{"formula": "NH2- and NH-covered beta-phase Si3N4(0001) (6.0 and 6.0 per nm², respectively)", "case": "intact adsorbed Sn(NMe2)4, coverage 0.67 per nm²", "xc": "r2SCAN on r2SCAN+rVV10 geometries", "shift of the vacuum level by the adsorbate (relative to the adsorbate-free surface) [eV]": -0.30}
{"formula": "hydroxylated ZnO(10-10) surface of wurtzite with 3.0 terminal OH, 3.0 bridging OH and 3.0 H2O molecules per nm²", "case": "reacted MoF6 (turned into F6MoO (with O from the slab, on Zn)), coverage 0.75 per nm²", "xc": "r2SCAN on r2SCAN+rVV10 geometries", "remark": "other products may be lower", "shift of the vacuum level by the adsorbate (relative to the adsorbate-free surface) [eV]": 1.10}
{"formula": "α-cristobalite SiO2(101) slab with single (Q3) silanols at a coverage of 4.9 nm⁻²", "case": "adsorbed product of the step O-WCl4* + AlMe3 → O-WMeCl3* + AlMe2Cl (earlier: WCl5 binds at O-H and loses Cl as HCl), coverage 0.61 per nm²", "xc": "r2SCAN on r2SCAN+rVV10 geometries", "remark": "the product may have lower forms", "shift of the vacuum level by the adsorbate (relative to the adsorbate-free surface) [eV]": 0.19}
{"formula": "bare amorphous HfO2", "case": "reacted EtOH (split into C2H5O (on Hf) and H (on O)), coverage 0.84 per nm²", "xc": "r2SCAN on r2SCAN+rVV10 geometries", "remark": "one small patch, and a learned potential made the glass; other products may be lower", "shift of the vacuum level by the adsorbate (relative to the adsorbate-free surface) [eV]": -0.44}
{"formula": "hydroxylated (0001) surface of α-Al2O3 with a bridging OH density of 15.3 nm⁻²", "case": "adsorbed product of the step O-H* + (O)2HfCl2* → (O)3HfCl* + HCl (earlier: HfCl4 binds at O-H and loses Cl as HCl, then the grafted group loses Cl as HCl to another O-H), coverage 0.73 per nm²", "xc": "r2SCAN on r2SCAN+rVV10 geometries", "remark": "the product may have lower forms", "shift of the vacuum level by the adsorbate (relative to the adsorbate-free surface) [eV]": 0.93}
{"formula": "hydroxylated rutile SnO2(110) with terminal OH groups at 4.7 per nm² and bridging OH groups at 4.7 per nm²", "case": "adsorbed product of the step O-H* + InMe3 → O-InMe2* + CH4, coverage 0.78 per nm²", "xc": "r2SCAN on r2SCAN+rVV10 geometries", "remark": "the product may have lower forms", "shift of the vacuum level by the adsorbate (relative to the adsorbate-free surface) [eV]": -0.25}